Computed values

Compound, Case, Theory, Remark, Result
amorphous HfO2 surface bearing 6.7 OH groups per nm², "reaction C2H6ClOSi* + H* → C2H7ClOSi at a full inhibitor layer of dichlorodimethylsilane (bound by SiMe2Cl2 + H* → SiC2H6Cl* + HCl; 3.3 per nm²), surface cell area 1.19 nm²", transition-state theory on r2SCAN+rVV10, this method missed its lab check on layers' densities and losses; one patch of a glass that a learned potential made; the saddle may be that of another motion, Arrhenius activation energy of the forward reaction at 250 °C 0.79 eV; base-10 logarithm of the forward frequency factor in s⁻¹ at 250 °C 13.9; log10(k_f/s⁻¹) at 250 °C 6.3; log10(k_−1/s⁻¹) for the reverse step at 250 °C 11.4
pristine Ru(0001), "reaction 2 PC8H18O3* → P2C16H34O5* + H2O* at a full inhibitor layer of octylphosphonic acid (bound by OctPO3H2 → PC8H18O3* + ½ H2; 5.7 per nm²), surface cell area 1.57 nm²", transition-state theory on rev-vdW-DF2//r2SCAN+rVV10, r2SCAN+rVV10 missed its lab check on layers' densities and losses; the reference surface relaxed to a lower form; with estimated vibrations, "Arrhenius activation energy of the forward reaction at 250 °C 1.71 eV; log10(k_f/s⁻¹) at 250 °C -2.8; log10 of the one-way (forward) rate per site in s⁻¹ at 250 °C, with no reverse reaction -2.8"
bare TiN(100), "reaction C2F3O2* → CF3* + CO2 at a full inhibitor layer of CF3COOH (bound by CF3COOH → C2O2F3* + ½ H2; 5.6 per nm²), 1.78 nm² cell", transition-state theory on rev-vdW-DF2//r2SCAN+rVV10, r2SCAN+rVV10 missed its lab check on layers' densities and losses; a higher saddle may lie on the way; with estimated vibrations, Arrhenius activation energy of the forward reaction at 250 °C 2.93 eV; log10(k_f/s⁻¹) at 250 °C -15.0; log10(k_−1/s⁻¹) for the reverse step at 250 °C 3.1
amorphous Al2O3 surface bearing 7.2 OH groups per nm², "reaction C7H5O2* + H* → PhCOOH at a full inhibitor layer of benzoic acid (bound by PhCOOH + OH* → C7H5O2* + H2O; 4.5 per nm²), surface cell area 1.11 nm²", transition-state theory on ωB97M-V//r2SCAN+rVV10, r2SCAN+rVV10 missed its lab check on layers' densities and losses; one patch of a glass that a learned potential made; the saddle may be that of another motion; the slab has a lower form, Arrhenius activation energy of the forward reaction at 250 °C 1.17 eV; log10(k_f/s⁻¹) at 250 °C 2.2; log10(k_−1/s⁻¹) for the reverse step at 250 °C 11.7
bare TiSi2 (C54) (001), "reaction C4H12NSi* → CH3* + C3H9NSi* at a full inhibitor layer of bis(dimethylamino)dimethylsilane (bound by SiMe2(NMe2)2 → SiC4H12N* + C2H6N*; 1.3 per nm²), surface cell area 1.57 nm²", transition-state theory on optB88-vdW//r2SCAN+rVV10, r2SCAN+rVV10 missed its lab check on layers' densities and losses; the slab has a lower form; with estimated vibrations, "Arrhenius activation energy of the forward reaction at 250 °C 1.03 eV; log10(k_f/s⁻¹) at 250 °C 2.9; log10 of the one-way (forward) rate per site in s⁻¹ at 250 °C, with no reverse reaction 2.9"
bare W(110), "reaction C7H18NSi* → CH2* + C6H16NSi* at a full inhibitor layer of (diethylamino)trimethylsilane (bound by SiMe3(NEt2) → SiC7H18N* + ½ H2; 2.0 per nm²), 1.48 nm² cell", transition-state theory on r2SCAN+rVV10, this method missed its lab check on layers' densities and losses; with estimated vibrations, "Arrhenius activation energy of the forward reaction at 250 °C 0.14 eV; base-10 logarithm of the forward frequency factor in s⁻¹ at 250 °C 12.6; log10(k_f/s⁻¹) at 250 °C 11.3; log10 of the one-way (forward) rate per site in s⁻¹ at 250 °C, with no reverse reaction 11.3"